{"formula": "monoclinic SnSi2", "sg": "Pm", "xc": "PET-MAD-S 1.6 (machine-learned potential)", "volume per atom [Å3/atom]": 24.6}